Formula; Case; Theory; Remark; Result
Ta at the (11-21)[1-100] symmetric tilt grain boundary in hcp Ru; substituting for Ru, 1.19 solute atoms per nm²; PBEsol + Landauer transport; "the same calculation in r2SCAN missed its lab check on pure metals' clean boundaries; may not be converged"; "specific resistance added to the clean boundary's 0.060 fΩ m²; specific resistance 0.457 fΩ m²; mean electron reflection probability 41.6 %; Landauer conductance per area 0.9105 ×10¹⁵ S/m²"
the aqueous cleavage of the Zn-O bond of Zn(OH)(H2O)2-OGa(OH)2(H2O) (a cluster model of an oxide of In, Ga, Zn or Sn, such as IGZO or ITO) by acid hydrolysis with H3O⁺; 3 further explicit waters, etchant at 1 mol/L, hydrolysis; ωB97M-V/C-PCM//B3LYP-D4; "this method missed its lab check; the change with temperature is unreliable; the metal has fewer neighbors than in many solids, so may react far more easily than its film; the metal may hold too few waters; ωB97M-V's barriers on metals are below measured ones; forms with a further bridge, which can be much lower, were left out"; "log10 of the Eyring rate per bond in s⁻¹ (80 °C, 1 mol/L of etchant) 9.2; log10 of the Eyring rate per bond in s⁻¹ (160 °C, 1 mol/L of etchant) 9.8"
Ce-substituted Pca2₁ Hf0.5Zr0.5O2, 18.8% of cation sites; zero external stress, single Hf13Zr13Ce6O64 SQS cell, concerted ferroelectric switching by O migration across the cation layers via Pbcm; PBEsol; "the same calculation in r2SCAN+rVV10 missed its lab check; real films switch at far lower fields"; "intrinsic coercive field from the path's steepest slope (forward) 14.4 MV/cm; intrinsic coercive field from the path's steepest slope (backward) 13.9 MV/cm"
the gas-phase reaction LaCp2(SiMe3) → LaCp2 + SiMe3; -; PBE0-D3(BJ); -; "La-Si distance to the leaving ligand in the reactant 3.045 Å; total Wiberg-Mayer bond order to the leaving ligand 0.80; relaxed force constant of the bond that breaks 73 N/m; Bader charge on the leaving ligand in the reactant -0.53 e; electronic dissociation energy to unrelaxed fragments 237 kJ/mol"
Si(100)-(2×1):H with one H on each dimer atom; "etch step (*O)2(*SiH)SiH + HCl(g) → (*O)2SiHCl + *SiH2 (HCl breaking the Si-Si dimer bond; O inserted in two of its back bonds), 1.18 nm² slab cell"; HSE06-D3(BJ)//r2SCAN+rVV10; r2SCAN+rVV10 missed its lab check on barriers; "activation barrier (from the adsorbed state) 1.30 eV; transition-state energy (relative to the separated reactants) 1.14 eV; reverse barrier 2.58 eV; overall barrier (largest rise from any state to a later one) 1.30 eV"
electron-induced dipolar dissociation of gaseous IrClBr3 into Cl⁻ and IrBr3⁺; -; PBE0-D3(BJ)//ωB97X-D3(BJ); "not checked against measurements; a ground state's spin is unsure"; thermochemical threshold energy at 0 K 7.81 eV
substitutional W on one Al site 4.7 Å below the Al-terminated θ-CuAl2(001) surface; -; rev-vdW-DF2; this method missed its lab check on pure metals; substitution energy (W taken from solid W, Al returned to solid Al) 1.24 eV
(Ca, Si)-codoped w-AlN with Ca on 16.7% and Si on 16.7% of cation sites; (0001) growth plane, 0% biaxial strain, one quasi-random Al32Ca8Si8N48 simulation cell, free of domain walls; LDA; not checked against measurements; "piezoelectric constant e33 1.33 C/m²; piezoelectric constant e31 -0.63 C/m²; piezoelectric constant e15 -0.41 C/m²; piezoelectric constant e31,f of a clamped film -1.12 C/m²"